Computed values

Mn₄AlBi₄ (space group I4/m), element: Mn; r2SCAN; average binding energy Eb of Mn inserted into the lattice voids: -0.30 eV; volume expansion upon Mn insertion: 29.5 %; manganese uptake in atoms per formula unit: 4; energy of the Mn-filled structure relative to competing phases: 173 meV/atom